{"formula": "AuBSe2", "sg": "P3m1", "case": "-4.5% biaxial strain in the (0001) plane", "xc": "WC", "DOS near EF (about ±0.2 eV) [states/eV per atom]": 0.208}
{"formula": "H5Ti4", "sg": "P-42m", "case": "-1.5% biaxial strain in the (001) plane", "xc": "DFT-PBE", "DOS near EF (about ±0.2 eV) [states/eV per atom]": 0.579, "ΔE vs. the undeformed cell [meV/atom]": 1.636, "mean in-plane normal stress in the tension-positive convention [GPa]": -1.995}
{"formula": "Cu3Pt", "sg": "C2/m", "case": "+2.25% shear strain between [100] and [010]", "xc": "DFT-PBE", "DOS near EF (about ±0.2 eV) [states/eV per atom]": 0.367, "mean Fermi speed [10⁵ m/s]": 6.659}
{"formula": "CHfN2Ti2", "sg": "P3m1", "case": "+2.4% biaxial strain in the (0001) plane", "xc": "RPBE", "DOS near EF (about ±0.2 eV) [states/eV per atom]": 0.365, "ΔE vs. the undeformed cell [meV/atom]": 18.61, "mean in-plane normal stress in the tension-positive convention [GPa]": 11.28}
{"formula": "ZrCrN2", "sg": "P4/mmm", "case": "+2.25% biaxial strain in the (001) plane, other dimensions held", "xc": "DFT-r2SCAN", "DOS near EF (about ±0.2 eV) [states/eV per atom]": 0.356, "mean Fermi speed [10⁵ m/s]": 5.446, "spin polarization around the Fermi energy [%]": 49.04, "largest atomic spin magnetic moment [μ_B]": 3.235, "ΔE vs. the undeformed cell [meV/atom]": 17.64, "mean in-plane normal stress in the tension-positive convention [GPa]": 10.91}
{"formula": "CsCl-type AgLa", "sg": "Pm-3m", "case": "+2% biaxial strain in the (001) plane", "xc": "DFT-PBE", "DOS near EF (about ±0.2 eV) [states/eV per atom]": 1.096, "mean Fermi speed [10⁵ m/s]": 4.448, "ΔE vs. the undeformed cell [meV/atom]": 1.934, "mean in-plane normal stress in the tension-positive convention [GPa]": 0.601}
{"formula": "Ta3TiSe8", "case": "sheet", "xc": "DFT-r2SCAN", "DOS near EF (about ±0.2 eV) [states/eV per atom]": 0.396}
{"formula": "NaCl-type TeZn", "xc": "DFT-PBEsol", "DOS near EF (about ±0.2 eV) [states/eV per atom]": 0.490, "mean Fermi speed [10⁵ m/s]": 6.712, "polycrystalline shear modulus in the Voigt-Reuss-Hill approximation [GPa]": 22.49, "Hill-averaged Young's modulus [GPa]": 60.43, "elastic stiffness coefficient c11 [GPa]": 109.2, "elastic stiffness coefficient c12 [GPa]": 41.84, "lab value": "TeZn (F-43m): shear modulus 23.5 GPa, Young's modulus 60 GPa (polycrystal, 298 K)"}
{"formula": "CuCd4As3", "sg": "P-6m2", "xc": "vdW-DF-cx", "DOS near EF (about ±0.2 eV) [states/eV per atom]": 0.334}
{"formula": "Co3Cu3FeNb", "sg": "P-4m2", "xc": "DFT-PBEsol", "DOS near EF (about ±0.2 eV) [states/eV per atom]": 0.598, "spin polarization around the Fermi energy [%]": -64.37, "largest atomic spin magnetic moment [μ_B]": 2.817}
{"formula": "PtPdSe4", "sg": "P2/m", "xc": "rSCAN", "DOS near EF (about ±0.2 eV) [states/eV per atom]": 0.316}
{"formula": "IrRu3", "sg": "Imm2", "case": "+0.8% biaxial strain in the (100) plane", "xc": "DFT-PBE", "DOS near EF (about ±0.2 eV) [states/eV per atom]": 0.859, "mean Fermi speed [10⁵ m/s]": 5.662, "ΔE vs. the undeformed cell [meV/atom]": 3.544, "mean in-plane normal stress in the tension-positive convention [GPa]": 5.316}
{"formula": "ordered NbAs0.5P0.5", "sg": "Imm2", "case": "-2.25% biaxial strain in the (001) plane, other dimensions held", "xc": "DFT-PBEsol", "DOS near EF (about ±0.2 eV) [states/eV per atom]": 0.176, "ΔE vs. the undeformed cell [meV/atom]": 27.11, "mean in-plane normal stress in the tension-positive convention [GPa]": -12.02}
{"formula": "Ge4Ni3Ru", "sg": "Pm", "xc": "PW91", "DOS near EF (about ±0.2 eV) [states/eV per atom]": 0.289}
{"formula": "C3Ge2Si5", "sg": "Imm2", "xc": "GFN1-xTB (tight binding)", "remark": "doubtful: it relaxed to a cell whose proportions differ from the given one's by over 8%", "DOS near EF (about ±0.2 eV) [states/eV per atom]": 0.059}
{"formula": "BiTl", "sg": "Pm-3m", "case": "at 1.5 GPa", "xc": "RPBE", "DOS near EF (about ±0.2 eV) [states/eV per atom]": 0.532, "mean Fermi speed [10⁵ m/s]": 11.94}